Formula, Space group, Case, Theory, Remark, "Orbital magnetoresistance with the field perpendicular to the current (three-axis average, field × mean free path = 100 T nm) [%]", "Orbital magnetoresistance with the field perpendicular to the current (three-axis average, field × mean free path = 1000 T nm) [%]", "Longitudinal orbital magnetoresistance Δρ/ρ at Bℓ = 100 T nm, averaged over three axes [%]", "Longitudinal orbital magnetoresistance Δρ/ρ at Bℓ = 1000 T nm, averaged over three axes [%]"
LaAu2, P6/mmm, at the r2SCAN equilibrium geometry, HSE06 + Boltzmann transport with a constant mean free path, not checked against measurements; the lattice has imaginary phonons at 295 K in one or more functionals, 1.0, 36, 0.42, 8.2
La2BiN, P4/nmm, at the r2SCAN equilibrium geometry, LAK + Boltzmann transport with a constant mean free path, "not checked against measurements; without dispersion, so weakly bound layers or chains may lie too far apart; its Fermi surface is small, so slight doping could change this greatly; it has a gap, or nearly one, in some functional, so may be no metal", 6.3, 160, 0.61, 3.7
Ni3C, R-3c, r2SCAN structure, LAK + Boltzmann transport with a constant mean free path, not checked against measurements, 1.3, 31, 0.64, 13
Cu3AsS4, P-43m, at the r2SCAN equilibrium geometry, LAK + Boltzmann transport with a constant mean free path, not checked against measurements, 1.8, 59, 1.5, 26
Mg, Im-3m, at the r2SCAN equilibrium geometry, HSE06 + Boltzmann transport with a constant mean free path, not checked against measurements; the lattice has imaginary phonons at 295 K in one or more functionals, 1.2, 36, 0.82, 23
CaPtAs, I41md, r2SCAN structure, PBEsol + Boltzmann transport with a constant mean free path, not checked against measurements, 3.9, 87, 1.4, 16
Ti2TlC, P63/mmc, at the r2SCAN equilibrium geometry, r2SCAN + Boltzmann transport with a constant mean free path, not checked against measurements, 1.3, 38, 0.19, 4.1
Ca3Ir4Si4, I-43m, r2SCAN structure, r2SCAN with spin–orbit coupling + Boltzmann transport with a constant mean free path, not checked against measurements, 2.8, 62, 1.7, 28
cubic ReO3, -, at the r2SCAN equilibrium geometry, PBEsol + Boltzmann transport with a constant mean free path, not checked against measurements, 0.35, 12, 0.080, 1.8
Ni3N, P6322, r2SCAN structure, HSE06 + Boltzmann transport with a constant mean free path, not checked against measurements, 0.77, 24, 0.31, 9.4
ZrRuSi, P-62m, at the r2SCAN equilibrium geometry, LAK + Boltzmann transport with a constant mean free path, not checked against measurements, 1.8, 56, 0.70, 13
La3Pd5Si, Imma, r2SCAN-optimized geometry with lattice parameters a < c < b, r2SCAN + Boltzmann transport with a constant mean free path, not checked against measurements, 3.6, 82, 1.7, 32